Simulation summary

| Compound | Space group | Functional | Result |
|---|---|---|---|
| Ti2Nb3Al2Si2 | #62 | DFT-r2SCAN | D_calc 5.43 g/cm3; formation energy with respect to competing phases 144 meV atom⁻¹; cohesive energy per atom 5.53 eV/atom; electronic DOS g(E_F) 0.41 per eV per atom |
| KGe3P3 | Pnma | r2SCAN+rVV10 | D_calc 3.47 g/cm3; formation energy with respect to competing phases -13 meV atom⁻¹; cohesive energy per atom 3.65 eV/atom |